## [Cu(NH2OH)3(H2O)3]²⁺(aq) + e⁻ ⇌ [Cu(NH2OH)3]⁺(aq) + 3 H2O, ligand, in any protonation state: hydroxylamine
r2SCAN-D4/SMD//B3LYP-D4 with 12 explicit outer waters results
remark: the method's mean absolute error on like measurements is 0.30 V; a species may have a lower form
E°_red (vs. SHE): -0.14 V

## reduction of aqueous [Te(OH)6] by 2 electrons to give [TeO3]²⁻ and 3 H2O
ωB97M-V/SMD//B3LYP-D4 with 12 explicit outer waters plus a DLPNO-CCSD(T) correction found without them results
remark: the method's mean absolute error on like measurements is 0.08 V
E°_red (vs. SHE): 0.54 V

## electrode reaction [VOF4(H2O)]⁻ + H⁺ + e⁻ ⇄ [VF4(OH)(H2O)]⁻ (aqueous)
PBE0-D3(BJ)/SMD//B3LYP-D4 with 12 explicit outer waters results
remark: the method's mean absolute error on like measurements is 0.19 V
E°_red (vs. SHE): 0.80 V

## the aqueous half-reaction [TiF2(OH)3(H2O)]⁻ + H⁺ + e⁻ ⇌ [TiF2(OH)2(H2O)2]⁻
PBE0-D3(BJ)/SMD//B3LYP-D4 with 12 explicit outer waters results
remark: the method's mean absolute error on like measurements is 0.19 V
E°_red (vs. SHE): -0.19 V

## aqueous one-electron couple [TiOCl3(H2O)2]⁻ + e⁻ ⇌ [TiCl3(OH)2(H2O)]²⁻
ωB97M-V/SMD//B3LYP-D4 with 12 explicit outer waters results
remark: the method's mean absolute error on like measurements is 0.19 V
E°_red (vs. SHE): -0.13 V

## the aqueous half-reaction [Co(C5H7O2)(H2O)4]²⁺ + e⁻ ⇌ [Co(C5H7O2)(H2O)4]⁺, ligand, in any protonation state: acetylacetonate
ωB97M-V/SMD//B3LYP-D4 with no outer waters and a literature proton hydration energy results
remark: this method missed its lab check; the method's mean absolute error on like measurements is 0.49 V
E°_red (vs. SHE): 1.92 V